Computed values

Pd4As (space group P-421c), (001) surface, 5.7 Å film
functional: HSE
electronic density of states near the Fermi level (within about 0.2 eV): 0.350 states/eV per atom

Cu4Zn2Sn2SeS3Te4 (space group Cm)
functional: PET-MAD-S 1.6 (machine-learned potential)
enthalpy of formation: -0.4 eV/atom

MgAg2TiSe4 (space group I-4), neutral Ti-on-Mg antisite, 32-atom cell, from the pure elements
functional: r²SCAN+rVV10
defect formation energy: 1.1 eV

ordered Hf0.5Ti0.5NiSi (space group R3m), (11-20) facet, 7.9 Å slab
functional: GGA-PBEsol
remark: doubtful: the gap is so narrow that the bands may be crossed or inverted
calculated VBM–CBM gap: 0.1 eV

ordered Sn0.25Ge0.75Se0.75Te0.25 (space group R3m), (11-20) facet, 10.1 Å slab
functional: SCAN
remark: doubtful: it includes the strain energy of another functional's geometry
specific surface energy: 0.3 J/m^2

V2MoFe (space group Fm-3m), (110) surface, 8.3 Å film
functional: PET-OMat-S (machine-learned potential)
specific surface energy: 2.7 J/m^2

MgCu2SiS4 (space group I-42m), (100) facet, 13.4 Å slab
functional: LDA
calculated Eg (direct): 1.208 eV
measured: bulk MgCu2SiS4 (orthorhombic, Pmn21): band gap 3.2 eV

Sc3CoZn2 (space group P4/mmm), (110) facet, 6.8 Å slab
functional: HSE
remark: doubtful
workfunction: 3.8 eV

IrNi4 (space group I4/m), (101) facet, 9.0 Å slab
functional: LDA
remark: doubtful: it includes the strain energy of another functional's geometry
specific surface energy: 3.3 J/m^2

Ir4InSe8 (space group I-4m2), neutral indium on the selenium site (In_Se) (3-fold site), 26 atoms/cell
functional: r²SCAN
electronic density of states near the Fermi level (within about 0.4 eV): 0.205 states/eV per atom

ZrSn3Se8 (space group P2/m), sheet, 2 layers
functional: rVV10
ionisation energy: 6.0 eV

PdTl2 (space group I4/mcm), (101) surface, 6.5 Å film
functional: SG4
workfunction: 3.8 eV

MgZr9In2 (space group P4/mmm)
functional: HSE
electronic density of states near the Fermi level (within about 0.4 eV): 0.743 states/eV per atom

CaMn2NP, (100)-oriented film, about 7 Å thick, orientation given in the ordered crystal's axes, with iron in place of the outermost manganese
functional: r²SCAN
remark: doubtful
workfunction: 3.6 eV

In2Al5As6Sb (space group R3m), silicon at the arsenic position (Si_As) (site 3 of 6), Si doping level: 16.7%
functional: r²SCAN
unit-cell parameter a: 4.091 Å
c-axis lattice parameter: 72.56 Å
⟨d⟩ from the doped site to its 4 NNs: 2.554 Å
ΔV_atom/V_atom: -0.748 %

Sr4SbTe2Cl (space group I4/mmm), (100) surface, 9.8 Å film
functional: GGA-PBEsol
CBM depth below vacuum: 2.6 eV

AgBF5 (space group P4/n)
functional: optB86b-vdW
electronic density of states near the Fermi level (within about 0.4 eV): 0.167 states/eV per atom

Sr3PdSn3Bi2 (space group P-62m), (10-10) facet, 14.1 Å slab
functional: GGA-PBEsol
electronic density of states near the Fermi level (within about 0.2 eV): 0.353 states/eV per atom

Co7NiCu4 (space group P3m1)
functional: r²SCAN
remark: doubtful
spin polarization P close to the Fermi level: -56.17 %

Sb2OS2 (space group Cmc21), (110) facet, 7.4 Å slab
functional: HSEsol
calculated Eg (direct): 2.885 eV

MoNi8 (space group I4/mmm), (100) facet, 3.7 Å slab
functional: HSE
remark: doubtful: it includes the strain energy of another functional's geometry
specific surface energy: 1.4 J/m^2

CaPt3B (space group P-31m), neutral calcium self-interstitial (Ca_i), 30-atom supercell, referenced to the pure elements
functional: r²SCAN+SOC
remark: doubtful: it includes the strain energy of another functional's geometry
defect formation energy: 4.1 eV

ordered Ba0.5Sr0.5O (space group Cmmm)
functional: HSE
remark: doubtful: two programs disagree under PBEsol
mean nearest-neighbour distance: 2.451 Å

Rb2CdCl2Br2 (space group I4/mmm), neutral vacant rubidium site (Vac_Rb), 35-atom supercell, referenced to the pure elements
functional: r²SCAN+rVV10
defect formation energy: 5.6 eV